- β-zirconium monosilicide, after r2SCAN structural relaxation, unit cell with c < a < b: r2SCAN + spin-orbit coupling product ρλ of resistivity and mean free path (constant mean free path, along a) 26.6 ×10⁻¹⁶ Ω m², product ρλ of resistivity and mean free path (constant mean free path, along b) 24.0 ×10⁻¹⁶ Ω m², product ρλ of resistivity and mean free path (constant mean free path, along c) 21.2 ×10⁻¹⁶ Ω m², product ρλ of resistivity and mean free path (constant mean free path, from the conductivity's mean over directions) 23.7 ×10⁻¹⁶ Ω m²
- Cu3Au-type Ir3Sc: GGA-PBEsol (remark: not checked against measurements) product ρλ of resistivity and mean free path (constant mean free path) 6.01 ×10⁻¹⁶ Ω m²
- L12 Pd3Lu, DFT-r2SCAN optimised crystal structure: r2SCAN + spin-orbit coupling product ρλ of resistivity and mean free path (constant mean free path) 13.5 ×10⁻¹⁶ Ω m²
- Be2Hf (P6/mmm): GGA-PBEsol (remark: not checked against measurements; the lattice has imaginary phonons at 295 K in one or more functionals) product ρλ of resistivity and mean free path (constant mean free path, along a) 11.0 ×10⁻¹⁶ Ω m², product ρλ of resistivity and mean free path (constant mean free path, along c) 6.89 ×10⁻¹⁶ Ω m², product ρλ of resistivity and mean free path (constant mean free path, averaged over directions) 9.16 ×10⁻¹⁶ Ω m²
- Hf2Si (I4/mcm): RPBE (remark: not checked against measurements) product ρλ of resistivity and mean free path (constant mean free path, along a) 31.8 ×10⁻¹⁶ Ω m², product ρλ of resistivity and mean free path (constant mean free path, along c) 11.0 ×10⁻¹⁶ Ω m², product ρλ of resistivity and mean free path (constant mean free path, averaged over directions) 19.5 ×10⁻¹⁶ Ω m²
- MgCu4In (F-43m): GGA-PBEsol (remark: not checked against measurements) product ρλ of resistivity and mean free path (constant mean free path) 8.61 ×10⁻¹⁶ Ω m²
- PdAl (P213): r2SCAN + spin-orbit coupling (remark: not checked against measurements) product ρλ of resistivity and mean free path (constant mean free path) 18.7 ×10⁻¹⁶ Ω m²
- AlPtHf (P-62m), DFT-r2SCAN optimised crystal structure: HSE06 product ρλ of resistivity and mean free path (constant mean free path, along a) 26.8 ×10⁻¹⁶ Ω m², product ρλ of resistivity and mean free path (constant mean free path, along c) 8.75 ×10⁻¹⁶ Ω m², product ρλ of resistivity and mean free path (constant mean free path, from the conductivity's mean over directions) 15.9 ×10⁻¹⁶ Ω m²
- HfReSi (P-62m), r2SCAN structure: GGA-PBEsol product ρλ of resistivity and mean free path (constant mean free path, along a) 62.6 ×10⁻¹⁶ Ω m², product ρλ of resistivity and mean free path (constant mean free path, along c) 20.0 ×10⁻¹⁶ Ω m², product ρλ of resistivity and mean free path (constant mean free path, from the conductivity's mean over directions) 36.6 ×10⁻¹⁶ Ω m²
- HfRe2 (P63/mmc), r2SCAN structure: LAK product ρλ of resistivity and mean free path (constant mean free path, along a) 13.3 ×10⁻¹⁶ Ω m², product ρλ of resistivity and mean free path (constant mean free path, along c) 10.5 ×10⁻¹⁶ Ω m², product ρλ of resistivity and mean free path (constant mean free path, from the conductivity's mean over directions) 12.2 ×10⁻¹⁶ Ω m²
- Sn7Ir5 (I4mm), DFT-r2SCAN optimised crystal structure: r2SCAN + spin-orbit coupling product ρλ of resistivity and mean free path (constant mean free path, along a) 26.0 ×10⁻¹⁶ Ω m², product ρλ of resistivity and mean free path (constant mean free path, along c) 38.1 ×10⁻¹⁶ Ω m², product ρλ of resistivity and mean free path (constant mean free path, from the conductivity's mean over directions) 29.0 ×10⁻¹⁶ Ω m²
- PtCaGe (Pnma), r2SCAN-relaxed structure, b < a < c: r²SCAN product ρλ of resistivity and mean free path (constant mean free path, along a) 24.4 ×10⁻¹⁶ Ω m², product ρλ of resistivity and mean free path (constant mean free path, along b) 13.8 ×10⁻¹⁶ Ω m², product ρλ of resistivity and mean free path (constant mean free path, along c) 17.1 ×10⁻¹⁶ Ω m², product ρλ of resistivity and mean free path (constant mean free path, from the conductivity's mean over directions) 17.5 ×10⁻¹⁶ Ω m²
- CuHf4Si4 (C2/m), structure optimized with r2SCAN, axes chosen so that a > c > b: GGA-PBEsol product ρλ of resistivity and mean free path (constant mean free path, from the conductivity's mean over directions) 21.2 ×10⁻¹⁶ Ω m²
- Ag8Ca3 (Im-3m), DFT-r2SCAN optimised crystal structure: GGA-PBEsol product ρλ of resistivity and mean free path (constant mean free path) 21.4 ×10⁻¹⁶ Ω m²
- Tl5Y3 (Cmcm), r2SCAN-relaxed structure, b < a < c: HSE06 product ρλ of resistivity and mean free path (constant mean free path, along a) 22.5 ×10⁻¹⁶ Ω m², product ρλ of resistivity and mean free path (constant mean free path, along b) 25.3 ×10⁻¹⁶ Ω m², product ρλ of resistivity and mean free path (constant mean free path, along c) 23.1 ×10⁻¹⁶ Ω m², product ρλ of resistivity and mean free path (constant mean free path, from the conductivity's mean over directions) 23.5 ×10⁻¹⁶ Ω m²
- tetrapalladium sulfide (P-42_1c), DFT-r2SCAN optimised crystal structure: LAK product ρλ of resistivity and mean free path (constant mean free path, along a) 17.3 ×10⁻¹⁶ Ω m², product ρλ of resistivity and mean free path (constant mean free path, along c) 34.7 ×10⁻¹⁶ Ω m², product ρλ of resistivity and mean free path (constant mean free path, from the conductivity's mean over directions) 20.8 ×10⁻¹⁶ Ω m²
- Rh3InPbS2 (R-3m), r2SCAN structure: GGA-PBEsol product ρλ of resistivity and mean free path (constant mean free path, along a) 35.9 ×10⁻¹⁶ Ω m², product ρλ of resistivity and mean free path (constant mean free path, along c) 89.7 ×10⁻¹⁶ Ω m², product ρλ of resistivity and mean free path (constant mean free path, from the conductivity's mean over directions) 44.9 ×10⁻¹⁶ Ω m²
- palladosilicide (palladium silicide), DFT-r2SCAN optimised crystal structure: LAK product ρλ of resistivity and mean free path (constant mean free path, along a) 21.3 ×10⁻¹⁶ Ω m², product ρλ of resistivity and mean free path (constant mean free path, along c) 14.4 ×10⁻¹⁶ Ω m², product ρλ of resistivity and mean free path (constant mean free path, from the conductivity's mean over directions) 18.3 ×10⁻¹⁶ Ω m²
- Au3Cd (Pm-3m): LAK (remark: not checked against measurements) product ρλ of resistivity and mean free path (constant mean free path) 8.65 ×10⁻¹⁶ Ω m²
- CsCl-type AgLi (Pm-3m), DFT-r2SCAN optimised crystal structure: r²SCAN product ρλ of resistivity and mean free path (constant mean free path) 9.73 ×10⁻¹⁶ Ω m²
- OsScB2 (Pnma), r2SCAN-relaxed structure, b < a < c: GGA-PBEsol product ρλ of resistivity and mean free path (constant mean free path, along a) 24.6 ×10⁻¹⁶ Ω m², product ρλ of resistivity and mean free path (constant mean free path, along b) 30.6 ×10⁻¹⁶ Ω m², product ρλ of resistivity and mean free path (constant mean free path, along c) 33.9 ×10⁻¹⁶ Ω m², product ρλ of resistivity and mean free path (constant mean free path, from the conductivity's mean over directions) 29.2 ×10⁻¹⁶ Ω m²
- TlPd5As (P4/mmm), DFT-r2SCAN optimised crystal structure: HSE06 product ρλ of resistivity and mean free path (constant mean free path, along a) 40.3 ×10⁻¹⁶ Ω m², product ρλ of resistivity and mean free path (constant mean free path, along c) 29.3 ×10⁻¹⁶ Ω m², product ρλ of resistivity and mean free path (constant mean free path, from the conductivity's mean over directions) 35.8 ×10⁻¹⁶ Ω m²
- Pt5HgP (P4/mmm), r2SCAN structure: GGA-PBEsol product ρλ of resistivity and mean free path (constant mean free path, along a) 15.0 ×10⁻¹⁶ Ω m², product ρλ of resistivity and mean free path (constant mean free path, along c) 15.3 ×10⁻¹⁶ Ω m², product ρλ of resistivity and mean free path (constant mean free path, from the conductivity's mean over directions) 15.1 ×10⁻¹⁶ Ω m²
- PbCuLa (P6_3/mmc), DFT-r2SCAN optimised crystal structure: HSE06 product ρλ of resistivity and mean free path (constant mean free path, along a) 48.8 ×10⁻¹⁶ Ω m², product ρλ of resistivity and mean free path (constant mean free path, along c) 86.0 ×10⁻¹⁶ Ω m², product ρλ of resistivity and mean free path (constant mean free path, from the conductivity's mean over directions) 57.0 ×10⁻¹⁶ Ω m²
- Y2Pd2In (P4/mbm), r2SCAN structure: r²SCAN product ρλ of resistivity and mean free path (constant mean free path, along a) 22.4 ×10⁻¹⁶ Ω m², product ρλ of resistivity and mean free path (constant mean free path, along c) 14.8 ×10⁻¹⁶ Ω m², product ρλ of resistivity and mean free path (constant mean free path, from the conductivity's mean over directions) 19.1 ×10⁻¹⁶ Ω m²
- Zn17Y2 (R-3m), DFT-r2SCAN optimised crystal structure: r2SCAN + spin-orbit coupling product ρλ of resistivity and mean free path (constant mean free path, along a) 19.9 ×10⁻¹⁶ Ω m², product ρλ of resistivity and mean free path (constant mean free path, along c) 18.9 ×10⁻¹⁶ Ω m², product ρλ of resistivity and mean free path (constant mean free path, from the conductivity's mean over directions) 19.6 ×10⁻¹⁶ Ω m²
- GaIr5Mg2B2 (P4/mbm), DFT-r2SCAN optimised crystal structure: LAK product ρλ of resistivity and mean free path (constant mean free path, along a) 21.9 ×10⁻¹⁶ Ω m², product ρλ of resistivity and mean free path (constant mean free path, along c) 11.8 ×10⁻¹⁶ Ω m², product ρλ of resistivity and mean free path (constant mean free path, from the conductivity's mean over directions) 17.1 ×10⁻¹⁶ Ω m²
- ZnSrSi (P6_3/mmc), DFT-r2SCAN optimised crystal structure: LAK product ρλ of resistivity and mean free path (constant mean free path, along a) 82.5 ×10⁻¹⁶ Ω m², product ρλ of resistivity and mean free path (constant mean free path, along c) 253 ×10⁻¹⁶ Ω m², product ρλ of resistivity and mean free path (constant mean free path, from the conductivity's mean over directions) 106 ×10⁻¹⁶ Ω m²
- RhScGe (P-62m), DFT-r2SCAN optimised crystal structure: GGA-PBEsol product ρλ of resistivity and mean free path (constant mean free path, along a) 66.4 ×10⁻¹⁶ Ω m², product ρλ of resistivity and mean free path (constant mean free path, along c) 6.69 ×10⁻¹⁶ Ω m², product ρλ of resistivity and mean free path (constant mean free path, from the conductivity's mean over directions) 16.7 ×10⁻¹⁶ Ω m²
- CaCu5-type YCu5 (P6/mmm): HSE06 (remark: not checked against measurements) product ρλ of resistivity and mean free path (constant mean free path, along a) 13.4 ×10⁻¹⁶ Ω m², product ρλ of resistivity and mean free path (constant mean free path, along c) 6.27 ×10⁻¹⁶ Ω m², product ρλ of resistivity and mean free path (constant mean free path, averaged over directions) 9.70 ×10⁻¹⁶ Ω m²
- B33 nitinol (Cmcm), r²SCAN geometry, a < c < b setting: GGA-PBEsol product ρλ of resistivity and mean free path (constant mean free path, along a) 18.6 ×10⁻¹⁶ Ω m², product ρλ of resistivity and mean free path (constant mean free path, along b) 24.8 ×10⁻¹⁶ Ω m², product ρλ of resistivity and mean free path (constant mean free path, along c) 18.7 ×10⁻¹⁶ Ω m², product ρλ of resistivity and mean free path (constant mean free path, from the conductivity's mean over directions) 20.3 ×10⁻¹⁶ Ω m²
- Sn2Cu2Y (P4/nmm), DFT-r2SCAN optimised crystal structure: r2SCAN + spin-orbit coupling product ρλ of resistivity and mean free path (constant mean free path, along a) 15.1 ×10⁻¹⁶ Ω m², product ρλ of resistivity and mean free path (constant mean free path, along c) 21.3 ×10⁻¹⁶ Ω m², product ρλ of resistivity and mean free path (constant mean free path, from the conductivity's mean over directions) 16.7 ×10⁻¹⁶ Ω m²